DFT results

r²SCAN with HSE06 band edges predicts that a Si_{Ge} center in BaGeSi3O9 in P-6c2 (in the growth environment that most promotes this defect) has a charge-state 0 formation energy (EF at the VB maximum) of 0.21 eV.
r²SCAN with HSE06 band edges predicts that a Mo_{V} center in tetragonal scheelite bismuth vanadium tetraoxide (in the growth environment that most promotes this defect) (remark: further charges may be stable) has a charge-state +1 formation energy (EF at the VB maximum) of -2.39 eV.
r²SCAN with HSE06 band edges predicts that a Lu_{W} center in WLu2O6 in P2_12_12_1 (in the growth environment that most promotes this defect) (remark: further charges may be stable) has a charge-state -3 formation energy (EF at the VB maximum) of 11.26 eV.
r²SCAN with HSE06 band edges gives an O_{N} center in AlZnON in Pmc2_1 (assuming phase equilibrium with the bulk decomposition products) a charge-state +1 formation energy (EF at the VB maximum) of -1.60 eV and a charge-state 0 formation energy (EF at the VB maximum) of 1.80 eV.
r²SCAN with HSE06 band edges predicts that a La_{Ba} center in Sr2BaF6 in I4/mmm (in the growth environment that most promotes this defect) (remark: further charges may be stable) has a charge-state +1 formation energy (EF at the VB maximum) of -7.26 eV.
r²SCAN with HSE06 band edges gives a Ni_{Nb} center in fergusonite lutetium orthoniobate (in the growth environment that most promotes this defect) (remark: further charges may be stable) a charge-state -3 formation energy (EF at the VB maximum) of 10.07 eV.
r²SCAN with HSE06 band edges gives Ni on Zr's site in BaZrO3 in I4/mcm (in the growth that favours it most) (remark: further charges may be stable) a charge-state +2 formation energy (EF at the VB maximum) of -0.28 eV and a charge-state +1 formation energy (EF at the VB maximum) of 1.43 eV.
r²SCAN with HSE06 band edges predicts that interstitial O in Ba4Ti3O10 in Fmm2 (in the growth that favours it most) has a charge-state +4 formation energy (EF at the VB maximum) of 1.46 eV, a charge-state +3 formation energy (EF at the VB maximum) of 1.24 eV and a charge-state +2 formation energy (EF at the VB maximum) of 1.18 eV.
r²SCAN with HSE06 band edges predicts that a Cl_{O} center in calcium selenate in I4_1/a (assuming phase equilibrium with the bulk decomposition products) has a charge-state +1 formation energy (EF at the VB maximum) of 0.46 eV.
r²SCAN with HSE06 band edges gives an O_{i} center in GaLa3O6 in Cmc2_1 (in the growth environment that most promotes this defect) a charge-state +2 formation energy (EF at the VB maximum) of 0.21 eV.
r²SCAN+rVV10 with HSE06 band edges gives a Mn_{In} center in InSb2S4Cl in C2/m (in the growth environment that most promotes this defect) a charge-state +1 formation energy (EF at the VB maximum) of -0.08 eV and a charge-state 0 formation energy (EF at the VB maximum) of 0.56 eV.
r²SCAN with HSE06 band edges predicts that a H_{i} center in PbFCl-type NdSF (in the growth environment that most promotes this defect) has a charge-state +1 formation energy (EF at the VB maximum) of 0.10 eV.
r²SCAN with HSE06 band edges gives Zr on W's site in Fr2ZrW3O12 in C2 (site 4c at 0.25 0.73 0.98, in the growth that favours it most) a charge-state -1 formation energy (EF at the VB maximum) of 4.90 eV and a charge-state -2 formation energy (EF at the VB maximum) of 6.04 eV.
r²SCAN with HSE06 band edges gives an Al_{Ti} center in tetragonal lead(II) titanate in P4mm (in the growth environment that most promotes this defect) (remark: further charges may be stable) a charge-state -1 formation energy (EF at the VB maximum) of 1.71 eV.
r²SCAN with HSE06 band edges gives Zn on S's site in Mg2ZnS3 in Cc (site 4a at 0.38 0.08 0.13, in the growth that favours it most) (remark: further charges may be stable) a charge-state +4 formation energy (EF at the VB maximum) of -2.10 eV.
r²SCAN with HSE06 band edges predicts that a S_{N} center in Ba2Si5N8 in Pmn2_1 (Wyckoff site 2a, (x, y, z) = (0, 0.8, 0.84), atomic chemical potentials minimizing the defect formation energy) (remark: further charges may be stable) has a charge-state +1 formation energy (EF at the VB maximum) of 1.60 eV.